Calculated properties

DFT-r2SCAN run on In-Ga-Zn oxide (amorphous, 2:1:2 metal atomic ratio), Zn atom (bonded to 4 O; 3.60 Å from the defect) at an O vacancy holding one H (charge +1; as H on metal; the missing O was bonded to 2 In and 2 Zn; nearest metals In at 2.1 Å, In at 2.3 Å, Zn at 2.5 Å, Zn at 3.1 Å and In at 3.7 Å) (remark: not checked against measurements; a learned potential made the glass; without the cell's charged background, about 0.2 eV higher per unit of positive charge; with the core hole its sign may differ) finished: initial-state Zn 1s core-level binding energy shift relative to the Zn average in the defect-free film = -0.54 eV, ΔEB(Zn 1s, initial state) with respect to the same site in the defect-free cell = -0.09 eV
DFT-r2SCAN run on amorphous Ga-Zn mixed oxide with a molar Ga-to-Zn ratio of 1:5, Zn atom (bonded to 4 O; 3.73 Å from the defect) at an O vacancy holding one H (charge +1; as H on metal; the missing O was bonded to 4 Zn; nearest metals Zn at 1.7 Å, Zn at 2.1 Å, Zn at 2.8 Å, Zn at 3.2 Å and Zn at 3.6 Å) (remark: not checked against measurements; a learned potential made the glass; includes a lasting rearrangement of the glass; without the cell's charged background, about 0.2 eV higher per unit of positive charge; with the core hole its sign may differ) finished: initial-state Zn 1s core-level binding energy shift relative to the Zn average in the defect-free film = -0.26 eV, ΔEB(Zn 1s, initial state) with respect to the same site in the defect-free cell = -0.28 eV